Simulation summary

1. distorted, bare (100) slab of cubic TaN, surface Ta atom (bonded to 5 N, and to O of the adsorbate; 0.5 Å below the adsorbate-free surface's top heavy atom) beside reacted acetic acid (split into C2H3O (on Ta) and OH (on Ta)), coverage = 0.65/nm2: r2SCAN on r2SCAN+rVV10 geometries (remark: the thin slab distorts; the surface is metastable, as it has a lower form; other products may be lower) Bader atomic charge q(Ta) in the electronic ground state 2.28 e, QTAIM charge of Ta in the presence of the core hole, including the hole's charge 1.79 e